DFT results

rigid-ion Morse (force field) run on Ba2SnTiO6 [Fm-3m], -1% biaxial strain in the (001) plane finished: strain energy = 2.091 meV/atom, mean in-plane normal stress in the tension-positive convention = -2.550 GPa
PBE run on WHfO₅ [#6], +1% biaxial strain in the (001) plane finished: strain energy = 2.438 meV/atom, mean in-plane normal stress in the tension-positive convention = 2.816 GPa
PET-OMat-S (machine-learned potential) run on Cu5NiSn2 [Amm2], -3% biaxial strain in the (010) plane finished: strain energy = 12.77 meV/atom, mean in-plane normal stress in the tension-positive convention = -4.580 GPa
PBE+D3(BJ) run on MgGeN2 [P3m1], +1% biaxial strain in the (0001) plane, other dimensions held finished: strain energy = 2.396 meV/atom, mean in-plane normal stress in the tension-positive convention = 3.328 GPa
PBEsol run on GeSiN₂O [#4], +2.25% biaxial strain in the (100) plane, other dimensions held (remark: doubtful: it includes the strain energy of another functional's geometry) finished: strain energy = 14.06 meV/atom
GFN1-xTB (tight binding) run on SnGe [#160], +1.6% biaxial strain in the (0001) plane, other dimensions held finished: strain energy = 6.055 meV/atom, mean in-plane normal stress in the tension-positive convention = 1.996 GPa
PBEsol run on Al₂Ga₂GeO₈ [#8], +2% uniaxial strain along [001], other dimensions held finished: strain energy = 3.870 meV/atom, longitudinal stress in uniaxial tension (+) or compression (−) = 6.318 GPa
r2SCAN run on MoWTa₂C₄ [#38], +3% biaxial strain in the (010) plane (remark: doubtful) finished: strain energy = 42.78 meV/atom
LDA run on W₂SrBaO₈ [#82], +1.5% biaxial strain in the (001) plane finished: strain energy = 2.901 meV/atom, mean in-plane normal stress in the tension-positive convention = 2.023 GPa
PBEsol run on W2Mo2S5Se3, sheet, +3.6% uniaxial strain in its plane, at right angles to a shortest lattice vector finished: strain energy = 14.19 meV/atom, σ2D (uniaxial, tensile positive) = 4.248 N/m
PBE run on ZnAgLaAs₂ [#156], +3.6% shear strain between [1-100] and [0001] finished: strain energy = 0.474 meV/atom, shear component of the stress tensor = 0.278 GPa
CHGNet 0.3.0 (machine-learned potential) run on zinc-blende GaAs [F-43m], -1% biaxial strain in the (110) plane finished: strain energy = 0.472 meV/atom, mean in-plane normal stress in the tension-positive convention = -0.310 GPa